{"formula": "HfZrO4", "sg": "Cmmm", "case": "zirconium-site magnesium (Mg_{Zr})", "xc": "DFT-r2SCAN", "remark": "this charge state isn't settled", "on-site magnetic moment of Mg in the +1 charge state, integrated over the PAW sphere [μB]": 0.00}